Simulation summary

We ran r2SCAN meta-GGA on SrLaAg₂Ge₂ (space group P3̄m1) and found that its Sr 4d projected DOS at the Fermi level (states/eV per Sr atom) is 0.32, its La 5d projected DOS at the Fermi level (states/eV per La atom) is 0.48, its La 4f projected DOS at the Fermi level (states/eV per La atom) is 0.11, its Ag 4d projected DOS at the Fermi level (states/eV per Ag atom) is 0.10, its Ge 4s projected DOS at the Fermi level (states/eV per Ge atom) is 0.011 and its Ge 4p projected DOS at the Fermi level (states/eV per Ge atom) is 0.88.
When Sc4Rh3Pt (space group R-3m) is calculated with r2SCAN meta-GGA, the Sc 3d projected DOS at the Fermi level (states/eV per Sc atom) is 0.35, the Rh 4d projected DOS at the Fermi level (states/eV per Rh atom) is 0.54 and the Pt 5d projected DOS at the Fermi level (states/eV per Pt atom) is 0.31.
When La₂Pt₄Zn₃Sn (space group P4̄m2) is calculated with r2SCAN meta-GGA, the La 5d projected DOS at the Fermi level (states/eV per La atom) is 0.93, the La 4f projected DOS at the Fermi level (states/eV per La atom) is 0.11, the Pt 5d projected DOS at the Fermi level (states/eV per Pt atom) is 0.29, the Zn 3d projected DOS at the Fermi level (states/eV per Zn atom) is 0.013, the Sn 5s projected DOS at the Fermi level (states/eV per Sn atom) is 0.030 and the Sn 5p projected DOS at the Fermi level (states/eV per Sn atom) is 0.82.
When Pd₃Cu₃In₂ (space group Pmmm) is calculated with r2SCAN meta-GGA, the Pd 4d projected DOS at the Fermi level (states/eV per Pd atom) is 0.17, the Cu 3d projected DOS at the Fermi level (states/eV per Cu atom) is 0.11, the In 5s projected DOS at the Fermi level (states/eV per In atom) is 0.056 and the In 5p projected DOS at the Fermi level (states/eV per In atom) is 0.38.